Simulation summary

Task: estimate the HSE06@PBE result for a sheet of BN [P-6m2] (3 layers).
Answer: ionisation energy 6.59 eV

Task: estimate the bond-order (force field) result for Cd4TeSe3 [P-43m, #215].
Answer: CdTe–CdSe mixing energy (F-43m endmembers as reference) 4.681 meV/atom